{"compound": "fluorinated monoclinic HfO₂(1̄11) surface at a F coverage of 18.3 nm⁻²", "system": "ligand transfer F* + SOCl2 → Cl* + SOFCl, which hands Cl to a top Hf atom (originally bonded to 5 F and 3 O), 1.31 nm² supercell", "method": "HSE06-D3(BJ)//r2SCAN+rVV10", "remark": "r2SCAN+rVV10 missed its lab check on barriers; a higher saddle may lie on the way; other bonds change too; the barrier may be largely the molecule's release from another site; the starting site has a lower form; the surface is metastable, as it has a lower form", "activation barrier (from the adsorbed state) [eV]": 0.98, "transition-state energy (relative to the separated reactants) [eV]": 0.15, "reverse barrier (from the adsorbed products) [eV]": 0.12, "overall barrier (largest rise from any state to a later one, desorption included) [eV]": 1.08}
{"compound": "free pair of neutral chlorine and calcium atoms", "system": "most stable electronic state found, E = 0 for the dissociated atoms", "method": "scalar-relativistic Hartree-Fock", "remark": "not checked against measurements", "interaction energy (0.15 Å apart) [eV]": 11754.2, "interaction energy (0.2 Å apart) [eV]": 6752.2, "interaction energy (0.25 Å apart) [eV]": 4324.4, "interaction energy (0.3 Å apart) [eV]": 2949.6, "interaction energy (0.35 Å apart) [eV]": 2025.4, "interaction energy (0.4 Å apart) [eV]": 1437.0}